First-principles data

When a N_Al center in wurtzite AlN (charge -2, spin 1, about Cs symmetry, nucleus: N with 1 N at 1.33 Å, part of the defect and with the most spin) is calculated with DD-PBE0 on HSE06 geometries, the isotropic part of the nitrogen-14 hyperfine tensor is 25.1 MHz, the b(¹⁴N) in A∥ = a + 2b is -19.4 MHz, the ¹⁴N nuclear quadrupole coupling constant is 0.74 MHz and the local spin population from Voronoi analysis is 1.359 electrons.
When one NH3 molecule in hydrogenated amorphous silicon carbide (SiC:H) with 42% H (modelled as Si40C44H60) (at one cell's bottleneck, in a ring of 9 Si and 9 C atoms, centred 1.63 Å from the nearest atom of the undisturbed glass, closest contact H to H 1.81 Å) is calculated with r2SCAN on r2SCAN+rVV10 geometries (remark: not checked against measurements; the glass is a bond-switching model), the activation energy of permeability (peak of the lowest-barrier path across the glass, gas-phase reference) is 1.49 eV and the ETS − E_min for diffusion (TS: highest point of the easiest path through the glass, min: lowest-energy site) is 1.76 eV.
When a Zn atom (bonded to 4 O; 2.58 Å from the defect) at an O vacancy holding two H (charge +2; as one H on metal and a hydroxyl; the missing O was bonded to 1 Ga and 3 Zn; nearest metals Zn at 1.8 Å, Zn at 1.9 Å, Zn at 2.7 Å, Ga at 3.1 Å and In at 3.4 Å) in InGaZnO4 with an amorphous structure is calculated with r2SCAN (remark: such values missed their lab check; a learned potential made the glass), the QCC C_Q for Zn-67 is 36.0 MHz and the ηQ is 0.44.
We ran r2SCAN on a vacancy of O next to interstitial H in theta-Al2O3 (C2/m) (charge -1, at a 3-fold site of O, Cs symmetry, local vibrational mode: the highest of 3, an asymmetric Al-H-Al stretch) and found that its mode kinetic energy fraction on the defect H is 0.98.
When monoclinic (P21/c) ZrO2 with Ce on 6.25% of the cation sites, with the dopants filling adjacent cation planes in turn, normal to the polar phase's c axis (stress-free, Zr30Ce2O64 cell) is calculated with r2SCAN, the direction-averaged clamped-strain static permittivity is 20.9, the smallest eigenvalue of the static εr tensor at zero strain change is 17.5, the median principal value of the static relative permittivity tensor, constant strain is 21.8 and the highest principal static relative permittivity at constant strain is 23.5.
We ran r2SCAN on interstitial C at the metastable form of the coincidence interface of Al-terminated θ-CuAl2(001) with Ta-terminated WC-type TaN(0001) (one solute atom per 1.08 nm², matched at 3:15 surface cells, rotated by 15°, TaN strained by 0.1% and -3.7%) (remark: this method missed its lab check; an idealized interface, with no sites tried inside the TaN; the clean interface may be only metastable; the host has moments that may be an artifact; the conductor would break within itself first; the fracture surfaces are metastable) and found that its solute-induced change in the work of separation per solute atom in the Rice-Wang model, solute on the CuAl2 side after fracture (negative = embrittling) is -0.25 eV and its areal change in work of separation caused by the solute (negative if embrittling), solute on the CuAl2 fracture surface is -0.04 J m-2.
We ran HSE06 ΔSCF on r2SCAN+rVV10 geometries on an F atom (in F5Mo; bonded to Mo; F-Mo 1.92 Å) of reacted MoF6 (split into F5Mo (on N) and F (on Si)) on amorphous Si3N4 with 4.3 NH2 and 4.3 NH per nm² (coverage 0.86 per nm²) (remark: not checked against measurements; one small patch, and a learned potential made the glass; the surface is metastable, as it has a lower form; other products may be lower; less sure, as electrons probably drifted into a level that the hole pulls down) and found that its F 1s core-level shift (CLS) from the line of F bound to Mo in gas-phase MoF6 is -5.80 eV.
When an O atom (bonded to 3 In and 1 Zn; 2.91 Å from the defect) at an O vacancy holding one H (charge +1; as H on metal; the missing O was bonded to 2 In and 1 Ga; nearest metals In at 2.0 Å, In at 2.2 Å, Ga at 2.9 Å, In at 3.3 Å and In at 3.9 Å) in amorphous In-Ga-Zn oxide (In:Ga:Zn = 4:1:1) is calculated with LAK on r2SCAN geometries (remark: such values missed their lab check; a learned potential made the glass; includes a lasting rearrangement of the glass), the nuclear quadrupole coupling constant C_Q of ¹⁷O is 2.69 MHz.
When SiGe (F-43m) with C on 1.56% of the Si sites (3.7×10²⁰ cm⁻³) (ordered alloy, periodic array of neutral dopants, at the undoped r2SCAN lattice) is calculated with r2SCAN (remark: not checked against measurements), the average linear lattice expansion if the cell were free to relax is -0.256 %, the Δa/a per unit doping concentration is -6.99 Å³ and the calculated energy gap change attributable purely to doping-induced lattice strain is -0.012 eV.
When surface-bound NH on the mixed Al/Ni-terminated (110) plane of NiAl (surface cell area 0.94 nm²) is calculated with rev-vdW-DF2 (remark: not checked against measurements), the adsorbate formation energy averaged over the layer, 1.1 nm⁻², with chemical potentials set by NH3(g) and H2(g) is -0.32 eV, the adsorbate formation energy averaged over the layer, 6.4 nm⁻², with chemical potentials set by NH3(g) and H2(g) is -0.42 eV and the adsorbate formation energy averaged over the layer, 8.5 nm⁻², with chemical potentials set by NH3(g) and H2(g) is -0.44 eV.
We ran PBEsol on HSE06 geometries on a Mg_Ti center in tetragonal SrTiO3 (charge -1, spin 1/2, about C1 symmetry, nucleus: O with 1 Ti at 1.95 Å, 1 Mg at 2.10 Å and 2 Sr at 2.57 to 2.61 Å, with the most spin) (remark: this charge is never the stable one; some of the distortion may be the host's own) and found that its a_iso(¹⁷O) is -19.4 MHz, its ¹⁷O anisotropic HFCC A_aniso (A∥ = A_iso + 2A_aniso) is -56.2 MHz, its nuclear quadrupole coupling constant of ¹⁷O is -6.10 MHz and its local spin population from Voronoi analysis is 0.378 electrons.
We ran r2SCAN+rVV10 on the reaction Si-O + H2O → Si-OH + H-O of one molecule with one Si-O bond in SiO2 in a low-density amorphous state (in the product state after cleavage of one typical Si–O bond (length 1.63 Å, Si–O–Si angle 127°, Si center bound to 4 O, departing O to 2 Si)) (remark: the glass is a bond-switching model; other bonds change too) and found that its attacked-Si Bader charge is 3.26 e, its q_Bader(leaving O) is -1.46 e, its Bader charge on the O atom of the molecule is -1.49 e and its atoms-in-molecules (AIM) net charge of the transferred hydrogen is 0.65 e.
When an ordered monolayer of the alcohol C18H38O (R-OH → RO* + ½ H2, R = octadecyl) on bare Ru(0001) (3.97 molecules per nm², 1 per cell) is calculated with rev-vdW-DF2 (remark: not checked against measurements), the SAM formation energy per molecule vs the unfunctionalized surface and gas-phase precursor (negative if exothermic) is -2.28 eV, the area-normalised energy of reaction between the uncoated substrate and the vapour (negative when exothermic) is -9.1 eV/nm² and the bare-surface work function Φ0 is 5.39 eV.
When Ta diffusion in bulk fcc Cu is calculated with RPBE (remark: the same calculation in r2SCAN missed its lab check), the substitutional tantalum energy relative to the most stable tantalum state there is 0.00 eV and the E(Ta_Cu + V_Cu pair) − E(most stable Ta state there) is 0.97 eV.
We ran PW6B95-D3(BJ)//ωB97X-D3(BJ) on the gas-phase reaction Hf(CH3O)(MeCp)2(CH3) + Si(OH)(NH2)3 → Hf(OSi(NH2)3)(CH3O)(MeCp)(CH3) + MeCpH (second reactant: a molecular model of a silanol on nitride; surface modeled: silicon nitride; MeCpH: 1-methylcyclopentadiene) (remark: not checked against measurements) and found that its reaction enthalpy ΔHr (298 K) is -12.1 kJ mol⁻¹.
When the gas-phase dissociation CHFBrI⁻ (in loosely held pieces) → CHBrI + F⁻ is calculated with ωB97M-V//ωB97X-D3(BJ) (remark: not checked against measurements), the ΔE of dissociation at 0 K is 2.53 eV.
We ran r2SCAN on Al on Zn's site next to Mg on Zn's site in wurtzite ZnO (P63mc) (charge +1) (remark: such values missed their lab check) and found that its initial-state O 1s core-level binding energy shift relative to the pristine crystal for an atom 1.0 Å from the defect center is 0.60 eV, its initial-state O 1s core-level binding energy shift relative to the pristine crystal for an atom 2.0 Å from the defect center is 0.76 eV, its initial-state O 1s BE shift vs. the perfect crystal (avg. of 2 atoms, 2.5 Å from defect center) is 0.12 eV, its initial-state O 1s BE shift vs. the perfect crystal (avg. of 2 atoms, 3.0 Å from defect center) is 0.76 eV and its initial-state O 1s core-level binding energy shift relative to the pristine crystal for an atom 3.4 Å from the defect center is 0.13 eV.
We ran HISS on a nearest-neighbor S_Si–Cl_i pair in diamond cubic Si (Fd-3m, cubic) (total spin moment of 0 μB in the +1 charge state and 1 μB in the 0 charge state) (remark: it has rearranged away from the named sites; such values missed their lab check) and found that its optical ionization energy (vertical) for electron detrapping from charge 0 is 0.73 eV and its Eem^vert (h⁺ capture, initial q = 0) is 0.69 eV.
When O* + NH3* → OH* + NH2* on Si-terminated NiSi2(111) is calculated with harmonic transition-state theory on optB88-vdW//rev-vdW-DF2 (remark: the same calculation in rev-vdW-DF2 missed its lab check on barriers; no saddle, as the path falls straight to the products), the log10 of the reverse rate constant in s⁻¹ at 300 °C, per site at unit coverages is 3.1.
We ran transition-state theory on optB88-vdW//r2SCAN+rVV10 on the reaction [C4H9S]* + MoO2Cl2 → Cl* + [C4H9S]MoO2Cl at a full inhibitor layer of butanethiol (bound by BuSH + OH* → C4H9S* + H2O; 4.1 per nm²) on amorphous WO3 surface bearing 4.1 OH groups per square nanometer, a model of the native oxide on W metal (10 Pa gas pressure, 1.46 nm² cell) (remark: not checked against measurements; from a constrained structure, not a true saddle; one patch of a glass that a learned potential made; with estimated vibrations) and found that its Arrhenius activation energy for reaction from the adsorbed state (400 °C) is 1.64 eV, its log10 of the forward rate constant from the adsorbed state (s⁻¹) at 400 °C is 1.0, its log10(k_−1/s⁻¹) for the reverse step at 400 °C is 3.1 and its log10 of the reaction probability at 400 °C is -10.6.
We ran transition-state theory on CCSD(T)//PBE0-D3(BJ) on the gas-phase reaction Ti(OEt)4 + H2S → Ti(OEt)3(SH) + EtOH (remark: not checked against measurements; the saddle lies below the separated products; the barrier from the reactants' complex may be much higher) and found that its log10 of the effective first-order rate constant in s⁻¹ for 100 Pa of coreactant at 200 °C is -1.6, its log10 of the effective first-order rate constant in s⁻¹ for 100 Pa of coreactant at 300 °C is -1.0 and its log10 of the effective first-order rate constant in s⁻¹ for 100 Pa of coreactant at 400 °C is -0.6.
When an isolated pair of neutral P and Pt atoms (lowest electronic state found, relative to the separate atoms) is calculated with scalar-relativistic MP2 (remark: not checked against measurements), the interaction energy at a separation of 0.5 Å is 1652.5 eV, the interaction energy at a separation of 0.6 Å is 915.6 eV, the interaction energy at a separation of 0.7 Å is 542.6 eV, the interaction energy at a separation of 0.8 Å is 332.3 eV and the interaction energy at a separation of 0.9 Å is 204.0 eV.
When an In_Ga center in wurtzite GaN (lowest-energy configuration for each charge state) is calculated with HSE06 (remark: not checked against measurements), the relaxation volume in charge state 0 is 7.3 Å³, the dE_f/dε for biaxial strain in the (001) plane, tension positive, q = 0 is -141 meV/% and the strain derivative of the defect formation energy under uniaxial tension along [100], charge state 0 is -48 meV/%.
When the gas-phase dissociation AlEtCl → AlEt + Cl is calculated with CCSD(T)//ωB97X-D3(BJ) (remark: not checked against measurements), the bond dissociation energy D_0 is 3.61 eV.